When AgCuPt2Mn4 in C222 is calculated with DFT (r2SCAN), the magnetic moment per atom is 0.0 μB per atom.
We ran optB88-vdW on LaAgIn5 in P4/mmm and found that its volume per atom is 27 Å^3/atom.
We ran r²SCAN+D3(BJ) on C3H6N6O5 in P2_1/c (at 6 GPa) and found that its directionally averaged hole effective mass (harmonic mean) is 5.031 m0.
When ordered Ba0.5Sr0.5TlI3 in R3 (+4.5% uniaxial strain along [0001]) is calculated with DFT (PBEsol), the volume per atom is 48 Å^3/atom.
When KrF3 in P21/c is calculated with r²SCAN+D3(BJ) (remark: doubtful), the electron effective mass is 3.21 m0.
We ran SevenNet-l3i5+D3(BJ) (machine-learned potential) on Y4N2STeSe in P-1 (P-1 order with 80% unlike pairs) and found that its G_VRH is 26.51 GPa, its polycrystalline Young's modulus (Hill) is 69.12 GPa, its largest normal-mode wavenumber at the simulation cell's Brillouin-zone center is 653.4 cm^-1, its energy relative to the ordered Cm structure is -1.544 meV atom⁻¹, its isotropic Poisson ratio (VRH) is 0.304 and its longitudinal wave speed cL in a polycrystal is 4.233 km s⁻¹.
We ran CHGNet 0.3.0 (machine-learned potential) on Ti6C5S in C2/m and found that its volume per atom is 11 Å^3/atom.
When MoVF6 in R-3 is calculated with DFT (r2SCAN), the volume per atom is 13 Å^3/atom.
We ran OFR2 on PtTaS2Se2 in P2/m and found that its density of states within about 0.2 eV of the Fermi energy is 0.522 states/eV per atom.
When ordered Mg0.25Zn0.75Se in C2/m is calculated with hybrid DFT (HSE06), the computed electronic band gap is 1.0 eV.
We ran DFT (PBEsol) on Al6CuNi2Pt3 in Cmmm and found that its E_f is -0.7 eV atom⁻¹.
We ran rev-vdW-DF2 on SnTi2SSe5 in P3m1 and found that its volume per atom is 23 Å^3/atom.
We ran r²SCAN+rVV10 on CO2 in R-3c (at 0.5 GPa) (remark: doubtful) and found that its directionally averaged hole effective mass (harmonic mean) is 4.162 m0.
We ran DFT (PBEsol) on CoFe3N4 in P-43m (+1.5% biaxial strain in the (001) plane) and found that its computed electronic band gap is 0.0 eV.
We ran DFT (r2SCAN) on PdCo2Fe2Ni2 in Cm (R3m order with 25% unlike pairs) and found that its density of states within about 0.4 eV of the Fermi energy is 0.965 states/eV per atom, its spin polarization P close to the Fermi level is -70.57 % and its largest single-site spin moment (m_max) is 2.874 μ_B.
We ran HSE06+D3 on Kr in Fm-3m (+2% biaxial strain in the (111) plane) and found that its a is 6.082 Å, its ρ is 2.476 g/cm^3, its ⟨dNN⟩ is 4.263 Å, its shortest center-to-vertex distance in the Kr coordination polyhedron is 4.263 Å and its first-shell Kr bond distance (max.) is 4.338 Å. Experiment gives unstrained Kr (fcc, Fm-3m) a = 5.706 Å. Experiment gives unstrained Kr (solid, Fm-3m) a density of 3.09 g/cm³ (solidified gas).